formula  space group  case  functional  remark  result
reaction Ru(CO)(NH3)(g) + e⁻ → Ru(CO)(g) + NH3⁺(g) + 2e⁻  -  -  B2GP-PLYP-D3(BJ)//ωB97X-D3(BJ)  not checked against measurements  thermochemical threshold energy at 0 K 11.33 eV
CH3/Si(111) at 1 ML coverage (one CH3 on every topmost Si)  -  etch step (*Si)3Si(CH3) + H2O(g) → (*Si)2Si(CH3)(OH) + *SiH (H2O breaking the Si-Si back bond), 1.15 nm² surface cell  transition-state theory on HSE06-D3(BJ)//r2SCAN+rVV10 with a CCSD(T) cluster correction  r2SCAN+rVV10 missed its lab check on barriers  log10 of the rate of crossing the barrier in s⁻¹ (from the gas at 1 Torr, per free site, 25 °C) -46.6; log10 of the rate of crossing the barrier in s⁻¹ (from the gas at 1 Torr, per free site, 250 °C) -25.8; log10 of the rate of crossing the barrier in s⁻¹ (from the gas at 1 Torr, per free site, 600 °C) -14.6
titanium disilicide (111) surface  Fddd  outer planes as cut: Si/Si/Si/Si at depths of 0.0/0.9/1.2/2.2 Å, axes: 4.8 × 8.3 × 8.5 Å  rev-vdW-DF2  not checked against measurements  surface energy (at mid-range chemical potentials) 2.00 J/m2; surface energy (Si-poor limit) 2.06 J/m2; surface energy (Si-rich limit) 1.94 J/m2
gaseous Fe(guan)3  -  guan: N,N'-diisopropyl-2-dimethylamidoguanidinato  PBE0-D3(BJ)  a ground state's spin is unsure  Fe-N distance (centre to ligand) 2.121 Å; intrinsic atomic orbital charge on the central Fe 1.71 e; Bader charge on the central Fe 1.79 e
zinc-blende indium monophosphide  -  interstitial H (H_i) diffusion, path: the lowest for long-range travel, charge +1  DFT-r2SCAN  this method missed its lab check  migration volume (positive if pressure raises the barrier) -9.3 Å³; slope of the migration barrier with tensile biaxial strain in the (001) plane (minimum over orientations) 14 meV/%; slope of the migration barrier with tensile biaxial strain in the (001) plane (maximum over orientations) 81 meV/%; slope of the migration barrier with tensile strain under uniaxial stress along [110] (minimum over orientations) 3 meV/%; slope of the migration barrier with tensile strain under uniaxial stress along [110] (maximum over orientations) 77 meV/%
IGZO  R3m  Au_Zn defect, ordered cell, defect charge +1  HSE06 (partly with r2SCAN force constants) + T-matrix  not checked against measurements; the defect's scattering is probably a little low; a weak resonance can come from the cell's size; the real, disordered material conducts heat much less well  resonant phonon-scattering frequency 2.1 THz
ferroelectric Pca21-phase Hf0.5Zr0.5O2 with uncompensated V_O (6.25% of O sites)  -  fully relaxed, one Hf16Zr16O60 special quasirandom structure (SQS), single-domain, x_1 along the long axis and x_3 along P, with P referenced to fluorite  DFT-HSE06  not checked against measurements  piezoelectric constant e33 -1.88 C/m²; piezoelectric constant e31 -1.51 C/m²; piezoelectric constant e32 -1.46 C/m²; piezoelectric constant e15 -0.25 C/m²; piezoelectric constant e24 0.59 C/m²
the reaction SiCl3N(CH3)2* → N(CH3)2* + SiCl3* on Si-terminated PtSi(011) (axes b < a < c)  -  -  harmonic transition-state theory on RPBE//rev-vdW-DF2  the reactant is unbound in this method, so this means little  log10 of the forward rate constant in s⁻¹ (200 °C) 3.9; log10 of the forward rate constant in s⁻¹ (300 °C) 5.4; log10 of the forward rate constant in s⁻¹ (400 °C) 6.4
β-gallia  -  Hg_Ga defect, Ga site, CN = 6 (O), d_avg = 2.00 Å, M = 2 μB (q = +1), 1 μB (q = 0)  DFT-HSE06  such barriers missed their lab check, and real ones can be far lower  Marcus capture barrier (electron capture at charge +1) 1.53 eV
clean W(110)  -  inhibitor layer of 1,3-diisopropylimidazol-2-ylidene (bound by IiPr → C9H15N2* + ½ H2), 1.48 nm² supercell  r2SCAN+rVV10  this method missed its lab check on layers' densities and losses  reaction energy per added molecule (from 0 to 0.7 per nm²) -3.84 eV; reaction energy per added molecule (from 0.7 to 1.3 per nm²) -3.65 eV; reaction energy per added molecule (from 1.3 to 2 per nm²) -1.72 eV
the gas-phase dissociative ionization e⁻ + AlH2(SMe) → AlH2⁺ + SMe + 2 e⁻  -  -  B2GP-PLYP-D3(BJ)//ωB97X-D3(BJ)  not checked against measurements  thermochemical threshold energy at 0 K 10.91 eV
α-cristobalite SiO2(101) slab bearing 4.9 single silanols (≡Si-OH) per square nanometer of surface  -  band of the symmetric C-H stretch of CH2 bonded to two C (mixed with the symmetric C-H stretch of CH3 bonded to C; one mode per cell) at the reacting site after the step O-H* + Si(nPr)Cl3 → O-Si(nPr)Cl2* + HCl, cell area 1.6 nm²  DFT-PBEsol  the product may have lower forms  mean length of the stretching bonds 1.106 Å
metal-insulator-metal stack (amorphous Al2O3, TaN(001) electrodes, O excess of 4.8 atoms/nm²)  -  Ta atom (bonded to 1 O at 2.02 Å and 5 N at 2.14 to 2.34 Å; bonded to the added O; 4.3 Å into the electrode from the electrode's outer plane) at interstitial O (3.3 Å into the electrode from the electrode's outer plane) in a stack  LAK ΔSCF on r2SCAN geometries  atoms' shifts narrowly missed their lab check; one small model of the interface; the stack has a lower, rebuilt form; includes a wider rearrangement of the stack  core-level Ta 4f binding-energy shift (relative to the same atom without the defect) 0.09 eV
GeO2 etching by aqueous HF2⁻ plus NH4⁺ (cluster Ge(OH)3-OGe(OH)3, Ge-O bond broken)  -  associative mechanism, 3 additional explicit waters, preformed etchant complex at 1 mol/L  ωB97M-V/SMD//B3LYP-D4  this method missed its lab check  electronic energy of the product complex relative to the separated reactants -67.5 kJ/mol
AlCl3/m-HfO2(-111) (clean surface)  -  associative (non-dissociative) adsorption at 0.76 nm⁻²  HSE06-D3//r2SCAN+rVV10  not checked against measurements  adsorption energy (against half a free Al2Cl6 molecule) -3.08 eV
amorphous phase of In-Ga-Zn-O with 2:1:1 cation stoichiometry  -  Zn atom (neighbours O at 1.90, 1.91, 2.05 and 2.31 Å; nearest metal Ga at 3.21 Å; 3.06 Å from the defect) at an O vacancy (charge +2; the missing O was bonded to 3 In and 1 Zn; nearest metals In at 2.1 Å, In at 2.4 Å, Zn at 2.5 Å, In at 2.8 Å and Zn at 3.1 Å)  r2SCAN ΔSCF  not checked against measurements; a learned potential made the glass; includes a lasting rearrangement of the glass; without the cell's charged background, about 0.2 eV higher per unit of positive charge  core-level Zn 2p binding-energy shift (relative to its element's mean in the defect-free film) 0.12 eV
monoclinic ZrO2  P21/c  Cu on Zr's site, charge -2, spin 1/2, about C1 symmetry, nucleus: Cu with 4 O at 1.91 to 2.10 Å, part of the defect and with the most spin  DD-PBE0 on HSE06 geometries  transition-metal guests' couplings missed their lab check; the orbital term is left out, and may be large  axial ⁶³Cu hyperfine coupling b (A∥ = a + 2b) -279 MHz
the gas-phase protolysis AlH(CH3)2 + HCl → AlH(CH3)Cl + CH4  -  -  ωB97X-D3(BJ)  -  activation entropy at 298 K and 1 bar (from separated reactants, singlet path) -140.3 J/(mol K); zero-point contribution to the activation enthalpy (from separated reactants, singlet path) 3.5 kJ/mol
CH3C(CH3)CH3 adsorbate on Ru(0001)  -  -  rev-vdW-DF2  this method missed its lab check  formation energy (against CH4(g) and H2(g)) 2.00 eV
As-site-doped InAs (F-43m) with 2.8×10²⁰ C atoms per cm³ (1.56% of that sublattice)  -  ordered doping with neutral centers, lattice parameters constrained to undoped r2SCAN+rVV10 values, excluding spin-orbit coupling  TASK on r2SCAN geometries  not checked against measurements  band velocity relative to the undoped band's (corrected for the array's band folding, at the Fermi surface) 0.98; spectral weight kept by the unfolded band (at the Fermi surface) 99 %; share of the band on C (at the Fermi surface) 1.2 %; share of the band on the replaced atom before doping (at the Fermi surface) 1.2 %
adsorbate-free Ge(001)-(2×1)  -  reaction SiH2Cl2(g) → SiHCl2* + H* (dissociative adsorption; SiHCl2 goes to the P atom and H to the Ge atom) at the two atoms of one dimer (bare Ge and bare P), 2.56 nm² surface cell  transition-state theory on r2SCAN+rVV10  this method missed its lab check on barriers  log10 of the rate of crossing the barrier in s⁻¹ (from the gas at 1 Torr, per free site, 300 °C) 0.9; log10 of the rate of crossing the barrier in s⁻¹ (from the gas at 1 Torr, per free site, 400 °C) 0.9; log10 of the rate of crossing the barrier in s⁻¹ (from the gas at 1 Torr, per free site, 500 °C) 0.9; log10 of the rate constant of crossing the barrier in s⁻¹ (from the adsorbed state, 300 °C) 8.0; log10 of the rate constant of crossing the barrier in s⁻¹ (from the adsorbed state, 400 °C) 8.5; log10 of the rate constant of crossing the barrier in s⁻¹ (from the adsorbed state, 500 °C) 8.9
iridium  Fm-3m  unsupported 0.67-nm-thick nanosheet with (111) faces, made, thickness: 3 atomic layers, top-side adsorbate: ordered F at 7.8 atoms/nm², temperature: 300 K, transport direction: [1-21]  PBEsol + non-self-consistent spin-orbit coupling on rescaled r2SCAN geometries  not checked against measurements  ballistic conductance per width 13.8 G₀/nm; ballistic conductance per cross-sectional area 1.61 ×10¹⁵ S/m²; ratio to the bulk's ballistic conductance per area 0.839; ratio to the bulk's conductivity (at the same constant relaxation time) 0.584; ratio to the clean film's ballistic conductance (along the same crystal direction) 0.814
GaN (P63mc) at a doping level of 2.7×10²¹ cm⁻³ (6.25% substitution of Ga by Sn)  -  periodic neutral impurities, r2SCAN lattice of the undoped host, spin-orbit coupling neglected  HSE06 on r2SCAN geometries  not checked against measurements  Fermi level above the conduction band edge (undoped host with as many electrons in jellium) 1.992 eV
an extra Sn atom in fluorosilicate glass (SiOF) with 7% F  -  Fermi level at mid-gap  DD-PBE0 on r2SCAN geometries  not checked against measurements; the glass is a bond-switching model  most stable charge state 1 e
breaking of the Si-Si bond by HF in aqueous solution (SiGeSn modeled as the cluster Si(SiH3)(SnH3)(OH)-SiH3)  -  3 added explicit waters, c(etchant) = 1 mol/L, along the associative path  r2SCAN-D4/SMD//B3LYP-D4  this method missed its lab check  Gibbs energy of the reactant complex relative to the separated reactants (25 °C) 19.3 kJ/mol; Gibbs energy of the first transition state relative to the separated reactants (Si-F forms and 2 H transfers, 25 °C) 53.4 kJ/mol; Gibbs energy of the intermediate relative to the separated reactants (adduct, 25 °C) 37.6 kJ/mol; Gibbs energy of the product complex relative to the separated reactants (25 °C) -70.9 kJ/mol
polar orthorhombic (Pca21) ZrO2 with Sm on 18.8% of the cation sites and compensating vacancies on 4.69% of the O sites  -  stress-free, one quasi-random Zr26Sm6O61 cell  DFT-r2SCAN  not checked against measurements; the polar phase is strongly distorted  Hill bulk modulus 184 GPa; Hill shear modulus 78 GPa
splitting of the SiF-Si bond by HF2⁻ at a (111)-type corner atom of a water-solvated ten-atom silicon cage with dangling bonds saturated by hydrogen  -  3 added explicit waters, c(etchant) = 1 mol/L, along the associative path  PBE0-D3(BJ)/SMD//B3LYP-D4  this method missed its lab check  Gibbs energy of the reactant complex relative to the separated reactants (25 °C) 29.6 kJ/mol; Gibbs energy of the first transition state relative to the separated reactants (Si-F forms, 25 °C) 52.6 kJ/mol; Gibbs energy of the first intermediate relative to the separated reactants (adduct, 25 °C) 39.9 kJ/mol; Gibbs energy of the second intermediate relative to the separated reactants (with the bond broken and a new group on the center, 25 °C) 70.5 kJ/mol; Gibbs energy of the third transition state relative to the separated reactants (2 H transfers, 25 °C) 89.5 kJ/mol; Gibbs energy of the product complex relative to the separated reactants (25 °C) -48.7 kJ/mol
surface step Ta(CH2)(ads) → Ta(ads) + CH2(ads) on Al3Ta(110) with Al termination  -  -  RPBE//rev-vdW-DF2  this method puts whole depositions too far uphill  reaction energy (each species adsorbed separately) 0.65 eV
gaseous [FeCl2]2  -  -  PBE0-D3(BJ)  a ground state's spin is unsure  shortest Fe-Cl distance (centre to ligand) 2.127 Å; longest Fe-Cl distance (centre to ligand) 2.305 Å; intrinsic atomic orbital charge on the central Fe 1.17 e; Bader charge on the central Fe 1.24 e; distance between the two central atoms 3.047 Å
Pd-site Mo in amorphous Pd80Si20  -  average over sites  PBEsol on r2SCAN geometries  not checked against measurements; a learned potential made the glass; only 1 site gave a value; sites were chosen for an easy hop of the host's atom  binding energy to a neighbouring Pd vacancy (positive if they attract) -0.20 eV
CuAu-type GaInAs2  -  Ir_Ga defect, spin-polarized, total moment 0 μB at charge state +2 and 1 μB at charge state +1  DD-r2SCAN  -  transition level above valence band (+2/+1) 0.08 eV; transition level below conduction band (+2/+1) 0.57 eV
Al12W  Im-3  r2SCAN-relaxed structure  PBEsol + Boltzmann transport with a constant mean free path  the same calculation in r2SCAN missed its lab check  ordinary weak-field Hall coefficient at 295 K (negative if electron-like) -5.30 ×10⁻¹⁰ m³/C